diffusion of the O interstitial or interstitialcy along the Σ13 (510)[001] symmetric tilt grain boundary in rock-salt TiN / RPBE (remark: not checked against measurements) / E_seg relative to the same defect in bulk TiN (negative = bound) -5.73 eV